DFT results

Task: estimate the rev-vdW-DF2 result for trigonal Mo$_{2}$Sn$_{3}$S$_{6}$Se$_{4}$ (No. 156).
Answer: formation energy from the elements -0.42 eV/atom